Simulation summary

DFT (LDA) predicts that AlGaTe₃ (#9) (remark: doubtful: it includes the strain energy of another functional's geometry) has a ΔHf of -0.3 eV per atom.

DFT-PBEsol predicts that Nb₆As₅P (#189) has a lowest optical-branch frequency at the BZ center (negative for an imaginary mode) of 133.2 cm-1.

DFT (LDA) predicts that ZnSi (R-3m) (on the lattice of ZnAl) has a DOS near EF (about ±0.2 eV) of 0.382 states/eV per atom.

DFT-r2SCAN predicts that Cs₃SbS₃ (#160) has a ΔHf of -1.1 eV per atom.

DFT-r2SCAN gives Cs2TiBr5I (I4mm) (+1% biaxial strain in the (110) plane) a lattice parameter a of 7.814 Å, a unit-cell edge length c of 11.00 Å, a calculated density of 4.153 g/cc, an average nearest-neighbor distance of 2.854 Å, a shortest center-to-vertex distance in the Cs coordination polyhedron of 3.888 Å and a longest Cs bond length in the first coordination shell of 3.930 Å.

MACE-MPA-0+D3(BJ) (machine-learned potential) gives BiAsSe3 (R3m) an elastic stiffness constant C44 of 22.88 GPa and a Poisson's ratio νH in the Hill approximation of 0.311.

r²SCAN+SOC gives KMgCuSe₂ (#13) a ΔHf of -1.1 eV per atom.

DFT-PBEsol predicts that Al₃BN₂P₂ (#115) (biaxial ε∥ = +2.4%, (001) plane) has a lowest optical-branch frequency at the BZ center (negative for an imaginary mode) of 170.3 cm-1.